{"compound": "A15 Cr3Pt", "system": "neutral vacant Pt site (VPt), cell size N_atoms = 32", "method": "GGA-PBEsol", "remark": "doubtful", "total spin moment per cell [μ_B]": 2.548}
{"compound": "hexagonal WSTe", "space_group": "P-6m2", "system": "neutral vacant S site (VS), 24-atom simulation cell, -1.2% equibiaxial strain parallel to (0001)", "method": "DFT-LDA", "total spin moment per cell [μ_B]": 0.002, "max. atomic spin moment m_s [μ_B]": 0.001}